{"formula": "rhombohedral Pt3Se4S4", "sg": "#146", "xc": "LAK", "remark": "doubtful: it includes the strain energy of another functional's geometry", "formation energy per atom [eV/atom]": -0.15}
{"formula": "tetragonal Ca2TeH2", "sg": "#139", "xc": "r2SCAN", "formation energy per atom [eV/atom]": -1.15}
{"formula": "tetragonal Rb2NaTiOF5", "sg": "#107", "xc": "AM05", "formation energy per atom [eV/atom]": -3.12}
{"formula": "tetragonal Zr2VZn", "sg": "#123", "xc": "rVV10", "formation energy per atom [eV/atom]": -0.06}
{"formula": "tetragonal SrAu2Ge2", "sg": "#139", "xc": "r2SCAN", "formation energy per atom [eV/atom]": -0.45}
{"formula": "W3Sn", "sg": "Pm-3n", "xc": "r2SCAN", "formation energy per atom [eV/atom]": 0.39}
{"formula": "tetragonal BaLuF5", "sg": "#123", "xc": "LDA", "remark": "doubtful: it includes the strain energy of another functional's geometry", "formation energy per atom [eV/atom]": -4.25}
{"formula": "orthorhombic CdPb2S3", "sg": "#71", "xc": "HSE06", "remark": "doubtful: it includes the strain energy of another functional's geometry", "formation energy per atom [eV/atom]": -0.58}
{"formula": "orthorhombic Ti3Ir", "sg": "#71", "xc": "PBEsol", "formation energy per atom [eV/atom]": -0.58}
{"formula": "orthorhombic Cs3RbH4Po4", "sg": "#44", "xc": "r²SCAN+SOC", "remark": "doubtful: it includes the strain energy of another functional's geometry", "formation energy per atom [eV/atom]": -0.59}
{"formula": "tetragonal ordered Zr0.25Ti0.75Au", "sg": "#99", "xc": "HSE06", "remark": "doubtful: it includes the strain energy of another functional's geometry", "formation energy per atom [eV/atom]": -0.45}
{"formula": "tetragonal BaAu2Sn2", "sg": "#139", "xc": "WC", "remark": "doubtful: it includes the strain energy of another functional's geometry", "formation energy per atom [eV/atom]": -0.61}
{"formula": "monoclinic Be2CdSe3", "sg": "#9", "xc": "HSE06", "formation energy per atom [eV/atom]": -0.83}
{"formula": "tetragonal Sc4SbS4", "sg": "#87", "xc": "SevenNet-0 (machine-learned potential)", "formation energy per atom [eV/atom]": -1.73}
{"formula": "tetragonal LaIrSn3", "sg": "#107", "xc": "LDA", "remark": "doubtful: it includes the strain energy of another functional's geometry", "formation energy per atom [eV/atom]": -0.59}
{"formula": "cubic ordered Al0.5Ga0.5Co", "sg": "#225", "xc": "SOGGA", "formation energy per atom [eV/atom]": -0.50}
{"formula": "tetragonal BaSr2Y", "sg": "#123", "xc": "HSE06", "formation energy per atom [eV/atom]": 0.16}
{"formula": "tetragonal TaNi2Al", "sg": "#123", "xc": "PBEsol", "formation energy per atom [eV/atom]": -0.45}
{"formula": "monoclinic Sn2PbSi5", "sg": "#8", "xc": "LDA", "remark": "doubtful: it includes the strain energy of another functional's geometry", "formation energy per atom [eV/atom]": 0.19}
{"formula": "Ti3Pd", "sg": "Pm-3n", "xc": "N12", "formation energy per atom [eV/atom]": -0.30}
{"formula": "triclinic BeCu2SnSeS3", "sg": "#1", "xc": "PBEsol", "formation energy per atom [eV/atom]": -0.51}
{"formula": "cubic Hf3TiRh4As4", "sg": "#215", "xc": "PBEsol", "formation energy per atom [eV/atom]": -0.94}
{"formula": "orthorhombic Ta6AgPd3", "sg": "#38", "xc": "PBEsol", "formation energy per atom [eV/atom]": -0.20}
{"formula": "Sc3RbCu2O6", "sg": "C2/m", "xc": "PBEsol", "remark": "doubtful: it relaxed to a cell whose proportions differ from the given one's by over 8%", "formation energy per atom [eV/atom]": -2.42}
{"formula": "Rb3AgI4", "sg": "Cmmm", "xc": "PBEsol", "formation energy per atom [eV/atom]": -1.25}
{"formula": "trigonal Sr2Ni3", "sg": "#164", "xc": "r2SCAN", "formation energy per atom [eV/atom]": -0.05}
{"formula": "tetragonal Co2WSi3", "sg": "#115", "xc": "PET-OMat-S (machine-learned potential)", "formation energy per atom [eV/atom]": -0.32}
{"formula": "Fe4Co2Al3Si3", "sg": "Imm2", "xc": "MACE-MPA-0 (machine-learned potential)", "formation energy per atom [eV/atom]": -0.52}
{"formula": "rhombohedral Ta2V3Mn", "sg": "#166", "xc": "r2SCAN", "formation energy per atom [eV/atom]": -0.19}
{"formula": "Mg4SSeTe2", "sg": "Cm", "xc": "PBEsol", "formation energy per atom [eV/atom]": -1.03}
{"formula": "rhombohedral LiGeP", "sg": "#160", "xc": "r2SCAN", "formation energy per atom [eV/atom]": -0.22}
{"formula": "tetragonal Mg2Ir2P", "sg": "#127", "xc": "r²SCAN+SOC", "formation energy per atom [eV/atom]": -0.46}